Relaxed structures from a DFT study of GaAlAs2 (P-4m2) with C on 6.25% of the As sites (1.4×10²¹ cm⁻³); ordered alloy, periodic array of neutral dopants, at the undoped r2SCAN lattice

They can include metastable forms, forms that only their symmetry keeps from distorting, and reference structures, such as a clean host or a free molecule. Many lattices were held, and may come from another functional.

A doped cell (Al8Ga8CAs15), relaxed in r2SCAN on the undoped crystal's lattice:
{"group": "Fmm2", "cell": {"a": 16.057, "b": 16.057, "c": 11.338}, "sites": [["Al", "8c", 0, 0.1039, 0.6459], ["Al", "8c", 0, 0.1278, 0.1243], ["Al", "16e", 0.2488, 0.1233, 0.1222], ["As", "4a", 0, 0, 0.2497], ["As", "8b", 0.25, 0.25, 0.25], ["As", "8c", 0, 0.2444, 0.7479], ["As", "8d", 0.2449, 0, 0.7507], ["As", "16e", 0.1217, 0.1231, 0.5058], ["As", "16e", 0.123, 0.1215, 0.9949], ["C", "4a", 0, 0, 0.7468], ["Ga", "8d", 0.104, 0, 0.8534], ["Ga", "8d", 0.1278, 0, 0.3761], ["Ga", "16e", 0.123, 0.2491, 0.3779]]}
